DFT results

Compound  Space group  Theory  E_form [eV per atom]  experiment
orthorhombic RbAgCdTe2  Cccm, orthorhombic  HSE06+D3  -0.67  -
trigonal LiLuMg2Cd4Te8  P-3m1, trigonal  r2SCAN+rVV10  -0.84  -
orthorhombic Ru2B  Pnnm, orthorhombic  HSE06  -0.04  -
hexagonal NiSe  P63/mmc, hexagonal  r2SCAN  -0.36  NiSe (phase not stated): formation enthalpy = -14.1 kcal/mol (298 K)
cubic Pb4Al6O12Te  I-43m, cubic  r2SCAN  -2.49  -
triclinic Ca2Se7O16  P1, triclinic  r2SCAN  -1.21  -
Sc15Os5C19  Cm  r2SCAN+rVV10  -0.55  -
triclinic Nb12SnGe3  P-1, triclinic  r2SCAN  -0.27  -
rhombohedral Ba3Lu2Y2O9  R3, rhombohedral  r2SCAN  -3.48  -
cubic Cs2HgPdF6  Fm-3m, cubic  r2SCAN  -2.16  -
orthorhombic HfSn2O6  Pnnm, orthorhombic  r2SCAN  -2.50  -
NF3  P63mc  r2SCAN+rVV10  -0.57  -